DFT results

Cs<sub>3</sub>Li<sub>2</sub>PuBr<sub>8</sub> [P-3m1, trigonal] was studied in r2SCAN+U, where its mean Bader charge (Cs) equals 0.87 e, its mean Bader charge (Li) equals 0.90 e, its mean Bader charge (Pu) equals 1.93 e and its mean Bader charge (Br) equals -0.79 e. Within r2SCAN+rVV10, Tl<sub>2</sub>CeYS<sub>4</sub> [P2/m, monoclinic] is found to have an electron effective mass of 3.90 m_e. TaIr2 [I41/amd] was studied in r²SCAN (remark: metallic, and in good metals electrons carry most of the heat), where its bulk over shear modulus equals 2.19, its longitudinal sound speed equals 5.03 km/s, its transverse sound speed equals 2.68 km/s, its mean sound speed equals 3.00 km/s, its Debye temperature equals 360 K and its minimum lattice thermal conductivity equals 0.94 W/(m K). Sr<sub>4</sub>Rh<sub>2</sub>CuZn [P-6m2, hexagonal] was studied in r2SCAN+rVV10, where its permittivity at 633 nm (ε1) equals -0.76 and its permittivity at 633 nm (ε2) equals 12. Ba<sub>2</sub>Zr<sub>6</sub>PCl<sub>17</sub> [I4/m, tetragonal] was studied in r2SCAN+rVV10, where its calculated band gap equals 0.48 eV. Ba<sub>3</sub>(PSe<sub>4</sub>)(PO<sub>4</sub>) [P-1, triclinic] was studied in r²SCAN, where its elastic constant (C24) equals -7.2 GPa, its elastic constant (C25) equals 0.6 GPa, its elastic constant (C26) equals -2.5 GPa, its elastic constant (C34) equals -0.3 GPa, its elastic constant (C35) equals -4.2 GPa and its elastic constant (C36) equals -2.2 GPa. Sr<sub>2</sub>CuAtO<sub>6</sub> [C2/m, monoclinic] was studied in r²SCAN, where its states at Fermi level with spin-orbit coupling equals 0.16 per eV per atom. VFe<sub>14</sub>Si [Cmmm, orthorhombic] was studied in r²SCAN, where its mean Bader basin volume (V) equals 9.9 Å³, its mean Bader basin volume (Fe) equals 11.7 Å³ and its mean Bader basin volume (Si) equals 14.1 Å³. Experiment gives Ba3P2 (phase not stated) a formation enthalpy of -118 kcal/mol (298 K). Within r2SCAN+rVV10, Ba<sub>3</sub>P<sub>2</sub> (tribarium diphosphide) [P-3m1, trigonal] is found to have a formation energy of -1.23 eV/atom. Within r2SCAN+U, FeHf(SO<sub>4</sub>)<sub>3</sub> [Cc, monoclinic] is found to have an electron mass (at 19° from a) of 9.1 m_e, an electron mass (along b) of 10 m_e and an electron mass (at 19° from the normal to the ab plane) of 13 m_e. Y<sub>6</sub>NiS<sub>4</sub> [Cmcm, orthorhombic] was studied in HSE, where its calculated band gap equals 0.00 eV. Tl<sub>3</sub>InV<sub>2</sub>F<sub>9</sub> [C2/m, monoclinic] was studied in r2SCAN+U, where its nearest neighbours (V–F) equals 1.95 Å, its nearest neighbours (In–F) equals 2.55 Å and its nearest neighbours (Tl–F) equals 2.89 Å. La<sub>3</sub>AcRu [C2/m, monoclinic] was studied in r²SCAN, where its plasma frequency equals 2.25 eV, its rms Fermi velocity equals 2.49 ×10⁵ m/s, its resistivity times mean free path equals 27.1 ×10⁻¹⁶ Ω m², its lowest plasma frequency equals 2.13 eV, its highest plasma frequency equals 2.33 eV and its resistivity times mean free path along best axis equals 26.3 ×10⁻¹⁶ Ω m². Within HSE, CaSnSe<sub>2</sub> [R-3m, rhombohedral] is found to have a calculated band gap of 1.44 eV. Within HSE, Pu<sub>3</sub>Cl<sub>3</sub>F<sub>5</sub> [P-62m, hexagonal] is found to have a calculated gap of one spin of 6.43 eV. Co<sub>2</sub>SnP [Pmmn, orthorhombic] was studied in r²SCAN, where its absorption of a small sphere in water (400 to 700 nm) equals 14 μm²/μm³ and its absorption of a small sphere in water (700 to 1350 nm) equals 4.3 μm²/μm³. TiCoRuSn [F-43m, cubic] was studied in r²SCAN, where its electrons per atom (filled shells, Sn 5s) equals 1.3, its band centre from the Fermi level (filled shells, Sn 5s) equals -8.94 eV, its electrons per atom (filled shells, Sn 5p) equals 3.0 and its band centre from the Fermi level (filled shells, Sn 5p) equals -4.17 eV. Within r²SCAN, Fe<sub>2</sub>Ni [Cmcm, orthorhombic] is found to have a permittivity at 633 nm (ε1) of -2.9 and a permittivity at 633 nm (ε2) of 19. D022 TaNi<sub>3</sub> [I4/mmm, tetragonal] was studied in r²SCAN, where its states at the Fermi level per eV per atom of its element (Ta 5d) equals 0.42 and its states at the Fermi level per eV per atom of its element (Ni 3d) equals 0.24. Within r²SCAN, BaPr<sub>2</sub>In<sub>2</sub>O<sub>7</sub> [P4<sub>2</sub>/mnm, tetragonal] is found to have a field gradient Vzz (Ba) of -13.9 ×10²¹ V/m², a field gradient's asymmetry (Ba) of 0.38, a quadrupole coupling size (Ba) of 79.5 MHz, a highest NQR line (Ba) of 40.7 MHz, a field gradient Vzz (In) of 4.45 ×10²¹ V/m² and a field gradient's asymmetry (In) of 0.48. Rh<sub>2</sub>MnIn [P4/mmm, tetragonal] was studied in r²SCAN, where its field gradient Vzz (In) equals -2.67 ×10²¹ V/m², its field gradient's asymmetry (In) equals 0.00, its quadrupole coupling size (In) equals 49.9 MHz and its highest NQR line (In) equals 8.32 MHz. Within r²SCAN, YRh2Si4 [Pnma] is found to have a states at the Fermi level per eV per atom of its element (Y 4d) of 0.22, a states at the Fermi level per eV per atom of its element (Rh 4d) of 0.14 and a states at the Fermi level per eV per atom of its element (Si 3p) of 0.13. Within r²SCAN, ZrTi<sub>3</sub>Mn<sub>2</sub> [P4/mmm, tetragonal] is found to have an interband ε2 (0.5 eV) of 91, an interband ε2 (0.75 eV) of 51, an interband ε2 (1 eV) of 40, an interband ε2 (1.25 eV) of 32, an interband ε2 (1.5 eV) of 30 and an interband ε2 (2 eV) of 23. Sr3Pd2Ga9 [Immm] was studied in r²SCAN, where its nearest neighbours (Pd–Ga) equals 2.58 Å, its nearest neighbours (Ga–Ga) equals 2.65 Å and its nearest neighbours (Sr–Ga) equals 3.18 Å. Within r²SCAN, CaCu<sub>2</sub>In<sub>5</sub> [Immm, orthorhombic] is found to have a plasma frequency of 5.08 eV, a rms Fermi velocity of 9.21 ×10⁵ m/s, a resistivity times mean free path of 18.3 ×10⁻¹⁶ Ω m², a lowest plasma frequency of 4.41 eV, a highest plasma frequency of 5.98 eV and a resistivity times mean free path along best axis of 13.6 ×10⁻¹⁶ Ω m². TlBiCo<sub>2</sub>Cl<sub>8</sub> [R-3, rhombohedral] was studied in r2SCAN+U+rVV10 shifted to the HSE06 gap, where its onset of direct absorption at 1 per μm equals 4.01 eV, its calculated onset above band gap equals 0.05 eV, its onset of direct absorption at 10 per μm equals 4.20 eV, its direct absorption at 589 nm equals 0.00 per μm and its efficiency of an ideal solar cell 0.5 μm thick by direct absorption equals 0.0 %. Within r2SCAN+rVV10 shifted to the HSE06 gap, Re<sub>3</sub>Se<sub>4</sub>Cl [P-1, triclinic] is found to have a calculated onset above band gap of 0.20 eV, an onset of direct absorption at 10 per μm of 2.06 eV, a direct absorption at 589 nm of 13 per μm and an efficiency of an ideal solar cell 0.5 μm thick by direct absorption of 21.3 %. YCuSn [P63/mmc] was studied in r²SCAN, where its colour CIELAB (L*) equals 74, its colour CIELAB (a*) equals 6, its colour CIELAB (b*) equals 14 and its colour CIELAB (C*) equals 16. Si<sub>3</sub>PH<sub>9</sub> [P2<sub>1</sub>/c, monoclinic] was studied in r2SCAN+rVV10, where its shear modulus equals 4.3 GPa, its Young's modulus equals 10.7 GPa, its Poisson ratio equals 0.24, its density equals 1.17 g/cm³, its hydrostatic bulk modulus equals 6.7 GPa and its universal anisotropy index equals 1.0. Within r2SCAN+rVV10, LiSc<sub>2</sub>I<sub>6</sub> [P-1, triclinic] is found to have a hole density of states mass of 7.6 m_e, an effective density of valence states at 300 K of 5.3e+20 per cm³ and a distance to the next valence band of its spin of 0.15 eV. Within r2SCAN shifted to the HSE06 gap, SrBiO(BO<sub>3</sub>) [P2<sub>1</sub>/c, monoclinic] is found to have an onset of direct absorption at 1 per μm of 4.80 eV, a calculated onset above band gap of 0.15 eV, an onset of direct absorption at 10 per μm of 5.05 eV, a direct absorption at 589 nm of 0.00 per μm and an efficiency of an ideal solar cell 0.5 μm thick by direct absorption of 0.0 %. C24H27N3O8SZn [P1] was studied in r2SCAN+rVV10, where its calculated least direct gap equals 2.79 eV.